Calculated properties

| crystal | symmetry | case | theory | electron affinity [eV] |
|---|---|---|---|---|
| La2AuP2O | C2/m | (110) surface, 11.9 Å film | r2SCAN+D3(BJ) | 2.39 |